Calculations on Ti<sub>3</sub>Sc<sub>2</sub>O<sub>9</sub> [#12] (gap: HSE06, wavelength: 589, thickness: 500) with r2SCAN+rVV10 with independent particles and HSE06's gap, at long wavelengths yield an index of refraction n(λ → ∞) at the independent-particle level of 2.28 and a Δn(ω→0) in the IPA of 0.114.
Calculations on CoMn<sub>5</sub> [#65] with r²SCAN yield a density of 6.80 g cm⁻³, an energy relative to competing phases of 52 meV/atom, a cohesion energy of 3.54 eV/atom and a DOS at E<sub>F</sub> of 0.66 per eV per atom.